Crystal & Space group & Theory & Electron effective mass [electron masses] \\
\hline
O3PbS & P2_1/m & r²SCAN & 0.76 \\
Cd3LaSe5Tl & R3m & r²SCAN+rVV10 & 0.21 \\
NaTaS3 & Pnma & r²SCAN & 0.19 \\
As2Hg5I4 & Cc & r²SCAN+rVV10 & 0.13 \\
BaCrSe2 & Cmcm & r²SCAN & 0.75 \\
InBN2 & R-3m & r²SCAN & 0.36 \\
spinel GeMg2O4 & - & r²SCAN & 0.36 \\
Ba2O6PbW & Fm-3m & r²SCAN & 1.75 \\
Zn5SeS4 & Imm2 & r²SCAN & 0.19 \\
P2S6Zn2 & C2/m & r²SCAN+D4 & 0.35 \\
InPSZn & Pmn2_1 & r²SCAN & 0.14 \\
GaSSi & R-3m & r²SCAN & 0.26 \\
H4Mg2Ni & P-42_1c & r²SCAN, without spin-orbit coupling & 0.69 \\
Br2NbSe2 & C2/m & r²SCAN & 0.67 \\
BiBr6InRb2 & P-1 & r²SCAN+rVV10 & 0.30 \\
Sn2Te3I4 & P-3m1 & r²SCAN & 0.31 \\
AlGeTe & R-3m & r²SCAN+rVV10 & 0.10 \\
chalcopyrite MgN2Si & - & r²SCAN & 0.43 \\
GeMgO3 & Ibca & r²SCAN & 0.33 \\
YAgSe2 & P212121 & r²SCAN & 0.98 \\
Ca2Ga2O2Se3 & P-3m1 & r²SCAN+rVV10 & 0.20 \\
HNa2SbSr & Pmma & r²SCAN+rVV10 & 0.52 \\
Mg2Mn3S2Se3 & I4/mmm & r²SCAN & 1.53 \\
AsCsSr & Pnma & r²SCAN & 0.51 \\